Compound & Symmetry & Functional & Result \\
\hline
InCoSb & F-43m & OFR2 & average volume per atom 19.1 Å3/atom \\
TiMnCoGa & F-43m & PBEsol & density of electronic states g(E) within roughly 0.2 eV on either side of the Fermi level 1.071 states/eV per atom; mean Fermi speed 1.346 10⁵ m/s; electron spin polarization in an energy window around EF -89.57 %; isotropic shear modulus μ (Hill approximation) 99.87 GPa; VRH Young's modulus 257.1 GPa; C11 300.3 GPa \\